Computed values

r²SCAN+D3(BJ) run on ZrSn3S5Se3 [P3m1], Te substituting for S (site 3 of 5), 1 in 15 finished: unit cell dimension a = 3.738 Å, c-axis lattice parameter = 24.48 Å, doped-site bond distance d_avg, averaged over the 3 nearest neighbours = 2.909 Å, ΔV_atom/V_atom = 1.931 %
r2SCAN run on Nb4ZnSnC2 [P-6m2] finished: unit cell dimension a = 3.195 Å, c-axis lattice parameter = 13.75 Å
r2SCAN run on Na [Im-3m], Zr substituting for Na, 1 in 32 finished: unit cell dimension a = 4.183 Å, doped-site bond distance d_avg, averaged over the 8 nearest neighbours = 3.531 Å, ΔV_atom/V_atom = -3.058 %
r2SCAN run on Sc2BiSbO8 [Cmmm] finished: unit cell dimension a = 6.661 Å, lattice parameter b = 6.923 Å, c-axis lattice parameter = 6.429 Å, D_calc = 6.145 g/cm³, mean distance to the closest neighbouring atom = 2.020 Å, shortest interatomic contact = 1.963 Å